DFT results

compound; method; result
MoS2/WSeTe vdW heterojunction; r2SCAN+rVV10 with HSE06 band edges; conduction band offset (MoS2 relative to WSeTe) -0.917 eV
GaTe/HgI2 vdW heterojunction; r2SCAN+rVV10 with HSE06 band edges; conduction band offset (GaTe relative to HgI2) 0.314 eV
MoS2/WSe2 vdW heterojunction; r2SCAN+rVV10 with HSE06 band edges; conduction band offset (MoS2 relative to WSe2) -0.633 eV
PdS2/MoSeTe vdW heterojunction; r2SCAN+rVV10 with HSE06 band edges; conduction band offset (PdS2 relative to MoSeTe) -0.536 eV